Computed values

* Ti5C4O in R-3m, Cl substituting for C (site 1 of 2), 1 in 16: PBEsol DOS within ~0.4 eV of EF 0.319 states/eV per atom
* TiTe in P4/nmm, two-dimensional (2D) nanosheet, 2 layers: r2SCAN+D3(BJ) work function Φ 3.8 eV
* Mg2Al2Se5 in P-3m1, two-dimensional (2D) nanosheet, 1 layer: rVV10 conduction band minimum below the vacuum level 3.6 eV
* Cr3Si-type Nb3Rh, tin atom occupying a rhodium lattice site (Sn(Rh)), 1 in 8: r2SCAN DOS within ~0.4 eV of EF 0.852 states/eV per atom
* UCuBi2 (100) surface in P4/nmm, 4.5 Å film: mTASK (remark: not the ground state) total magnetic moment per atom 0.8 μB per atom
* InGa2P3 in C2: HSE06 theoretical widest band gap in the vicinity of the Fermi level 2.163 eV, theoretical HOMO-LUMO gap 2.163 eV
* HfV6P4 in P-6m2, neutral hafnium antisite on the vanadium site (Hf(V)) (4-fold site), 33-atom cell, from the pure elements: PBEsol E_form 1.1 eV
* Hf2TaMoSi2 in Pmc21: rMS-RPBEl (remark: doubtful: it includes the strain energy of another functional's geometry) formation energy per atom -0.7 eV atom⁻¹
* Ti10AlGa in C2/m: OFR2 theoretical band gap 0.0 eV
* Ge6Si5C3 in Cm, P substituting for C (next to 4 Ge), 1 in 6: r2SCAN unit-cell edge length a 25.97 Å, lattice parameter b 3.692 Å, cell length c 5.145 Å, ⟨dNN⟩ (dopant site, 4-fold coordination) 2.385 Å, change in average atomic volume 3.843 %
* AlNbO4 (010) surface in P21212, 7.4 Å film: PBEsol ionization energy 6.5 eV
* Ba2SrCa in F-43m, Cd substituting for Ca, 1 in 8: vdW-DF3-opt2 (remark: doubtful: it includes the strain energy of another functional's geometry) substitutional energy -0.3 eV
* HfZr3N2 (010) surface in Amm2, 15.2 Å film: LDA (remark: doubtful: it includes the strain energy of another functional's geometry) surface energy 2.5 J m⁻²
* NbMo2Pt in P42/mmc: r2SCAN unit-cell edge length a 5.031 Å, cell length c 5.071 Å
* Ra2PdO3 (001) surface in Immm, 13.5 Å film: HSE12s (remark: doubtful: this k-mesh is coarse for a metal) ionization energy 3.1 eV
* La2Ni in C2/m: r2SCAN (remark: doubtful: it relaxed to a cell whose proportions differ from the given one's by over 8%) formation energy per atom -0.2 eV atom⁻¹
* CaPdAgZn (11-20) surface in R3m, 8.8 Å film: r2SCAN nearest-neighbor distance averaged over all atoms 2.667 Å, slab thickness d between the centres of the outermost atoms 6.739 Å, smallest interatomic separation 2.491 Å
* CaSnBr4 in C2/m, neutral calcium monovacancy (V(Ca)), 36-atom cell: r2SCAN0 (remark: doubtful) theoretical widest band gap in the vicinity of the Fermi level 1.937 eV
* Zn12SiGe5O24 in P1: PBEsol εs 8
* La2PdSi3 in P6/mmm, arsenic atom occupying a silicon lattice site (As(Si)), 1 in 12: PBEsol substitutional energy -0.2 eV
* La2Ir4AlSn3 in P-4m2, neutral La vacancy, 30-atom cell, from the pure elements: vdW-DF-C09 (remark: doubtful: it includes the strain energy of another functional's geometry) E_form 4.8 eV
* HfNbSn (001) surface in I4/mmm, 15.2 Å film: r2SCAN surface energy 1.2 J m⁻²
* MgNi2IrO6 in R3, neutral argon in an interstitial position (Ar(i)), 40-atom cell: r2SCAN (remark: doubtful) cell spin magnetic moment 6 μ_B, maximum spin magnetic moment on a single atom 1.329 μ_B
* Cu9ZnGa2 in P4/mmm, neutral copper monovacancy (V(Cu)) (site 1 of 4), 48-atom cell, from the pure elements: PET-OMAD-S (machine-learned potential) E_form 0.9 eV
* Ti6C5 in C2/m, (110) surface, 13.1 Å film: LDA work function Φ 3.0 eV
* Ca2PdZn4Si3 in P-4m2, strontium atom occupying a calcium lattice site (Sr(Ca)), 1 in 8: PBEsol DOS within ~0.4 eV of EF 0.319 states/eV per atom
* HfNbCSn, slab cut parallel to the (10-10) plane, about 8 Å thick: optB86b-vdW work function Φ 4.0 eV
* InBi4Se7 in P-3m1, neutral Se vacancy (site 2 of 4), 36-atom cell: r2SCAN+D3(BJ) mean outward NN displacement Δr around the defect -0.302 Å, largest displacement of a host atom 0.305 Å
* SrSc2O4 in Cmcm: r2SCAN (remark: doubtful) reciprocal of the direction-averaged inverse hole effective mass 1.482 m0
* Rb2TiBr4I2 (010) surface in C2/m, 11.2 Å film: N12-SX ionization energy 6.6 eV
* Mg2Zn2SeTe3 in Pm, As substituting for Se, 1 in 4: r2SCAN unit-cell edge length a 7.542 Å, lattice parameter b 4.347 Å, cell length c 7.638 Å, ⟨dNN⟩ (dopant site, 4-fold coordination) 2.504 Å, change in average atomic volume -0.184 %
* In4PAs3 in Pmn21: HSE06 theoretical band gap 0.5 eV